Calculated properties

formula  symmetry  case  theory  local moment on the solute [μB]  change in the total moment from the defect [μB]
hcp Co  P63/mmc  Si on Co's site next to a vacancy of Co, in the lowest form on its migration path  RPBE  -0.1  -3.6